Calculated properties

r²SCAN+rVV10 gives PtZrSe4 [P-3m1] (temperature: 300) a lattice thermal conductivity in r2SCAN with dispersion forces at 300 K in the best direction of 28.1 W/(m K), a lattice thermal conductivity in its worst direction at 300 K by the Boltzmann equation in r2SCAN of 1.25 W/(m K), a ratio of the lattice thermal conductivity in r2SCAN with dispersion forces at 300 K in the best direction to that in the worst of 22.5, a mean lattice thermal conductivity with one isotope of each element at 300 K by the Boltzmann equation in r2SCAN of 20.02 W/(m K), a mean width of the phonons, as a share of their frequency, in r2SCAN with dispersion forces at 300 K of 0.9 % and a share of the lattice thermal conductivity that is tunnelling between modes at 300 K by the Boltzmann equation in r2SCAN of 0.0 %.
r²SCAN+D4 predicts that AlSiS$_{3}$ [P-31m] (temperature: 300) has a lattice thermal conductivity in r2SCAN with dispersion forces at 300 K in the best direction of 18.8 W/(m K), a ratio of the lattice thermal conductivity in r2SCAN with dispersion forces at 300 K in the best direction to that in the worst of 11.5, a mean lattice thermal conductivity with one isotope of each element at 300 K by the Boltzmann equation in r2SCAN of 13.19 W/(m K), a mean width of the phonons, as a share of their frequency, in r2SCAN with dispersion forces at 300 K of 1.2 %, a share of the heat-carrying phonons' scattering that is by four-phonon collisions at 300 K by the Boltzmann equation in r2SCAN of 4 % and a free path beyond which half of the heat is carried at 300 K by the Boltzmann equation in r2SCAN of 60.1 nm.
r²SCAN+rVV10 predicts that YInTe$_{3}$ [P3m1] (temperature: 300) has a lattice thermal conductivity in r2SCAN with dispersion forces at 300 K in the best direction of 4.5 W/(m K), a ratio of the lattice thermal conductivity in r2SCAN with dispersion forces at 300 K in the best direction to that in the worst of 4.3, a mean lattice thermal conductivity with one isotope of each element at 300 K by the Boltzmann equation in r2SCAN of 3.40 W/(m K), a mean width of the phonons, as a share of their frequency, in r2SCAN with dispersion forces at 300 K of 1.3 %, a share of the heat-carrying phonons' scattering that is by four-phonon collisions at 300 K by the Boltzmann equation in r2SCAN of 12 % and a free path beyond which half of the heat is carried at 300 K by the Boltzmann equation in r2SCAN of 34.1 nm.